Simulation summary

Within HSE06, Si on C's site near the interface of SiO2 on the polar faces of 4H-SiC (model 3) (3.8 Å into the 4H-SiC from interface 1, the Si face, (0001), of 4H-SiC against SiO2, at a site bonded to 4 Si) (remark: one site in one model; this method missed its lab check) is found to have an E_opt(+1 → 0) above E_V of 4H-SiC of 0.69 eV, a relaxation energy after the vertical transition from charge +1 to 0 of 0.41 eV, an E_opt(0 → +1) above E_V of 4H-SiC of -0.04 eV, a relaxation energy after the vertical transition from charge 0 to +1 of 0.32 eV and a mass-weighted displacement ΔQ between charge states +1 and 0 of 1.0 amu^½ Å.